Computed values

Task: estimate the PBEsol result for FeCo₄Si in C2/m (at the lattice parameters of FeCo₄Ga).
Answer: density of states within about 0.2 eV of the Fermi energy 0.898 states/eV per atom, spin polarisation near the Fermi level -50.68 % and largest local magnetic moment (spin contribution) 2.632 μB

Q: What does MS1 give for La₅P₄Sb in C2/m (under biaxial strain of +1% in the (001) plane)?
A: The density of states within about 0.2 eV of the Fermi energy is 0.097 states/eV per atom.

Task: estimate the TPSS result for LaPdAuSn₂ in P4/nmm (under uniaxial strain of +1.5% in the [110] direction).
Answer: density of states within about 0.2 eV of the Fermi energy 0.416 states/eV per atom

Task: estimate the N12 result for Co2Ga2Ge in P-3m1.
Answer: density of states within about 0.2 eV of the Fermi energy 0.638 states/eV per atom

Task: estimate the LDA result for TaRhCu₂Ni₂ in Imm2.
Answer: density of states within about 0.2 eV of the Fermi energy 0.674 states/eV per atom

Q: What does LDA give for Pd₂GeSi in P2₁ (at the lattice parameters of Ni₂GeSi)?
A: The density of states within about 0.2 eV of the Fermi energy is 0.265 states/eV per atom.

Task: estimate the v2-sregTM result for VFe2Ni3 in P4/mmm (+2.4% biaxial strain in the (001) plane).
Answer: density of states within about 0.2 eV of the Fermi energy 0.731 states/eV per atom, spin polarisation near the Fermi level -19.37 % and largest local magnetic moment (spin contribution) 2.664 μB

Task: estimate the PBEsol result for Ti₃Mo₄ in I4/mmm (under biaxial strain of +1.6% in the (001) plane).
Answer: density of states within about 0.2 eV of the Fermi energy 1.105 states/eV per atom, strain energy per atom 8.327 meV/atom and direction-averaged in-plane stress σip (positive for tension) 5.359 GPa